DFT results

Sr2AuAl7 (P-4m2) was studied in r2SCAN meta-GGA, where its ΔE_f equals -0.36 eV per atom.

PtP2O6F2 (P-3) was studied in r2SCAN+rVV10, where its electric field gradient V_zz at F equals 17.3 ×10²¹ V/m² and its asymmetry parameter of the electric field gradient at F equals 0.00.

La2OCl3 (C2/m, monoclinic) was studied in r2SCAN+rVV10, where its effective mass m_n* for electrons 12° away from [101] equals 4.9 m₀, its effective mass m_n* for electrons 13° away from [10−1] equals 6.0 m₀ and its effective mass of electrons along the crystallographic b axis equals 6.1 m₀.

Within r2SCAN meta-GGA, PtAu2Zn8 (C2/m, monoclinic) is found to have a Pt 5d projected DOS at the Fermi level (states/eV per Pt atom) of 0.17, an Au 5d projected DOS at the Fermi level (states/eV per Au atom) of 0.064 and a Zn 3d projected DOS at the Fermi level (states/eV per Zn atom) of 0.006.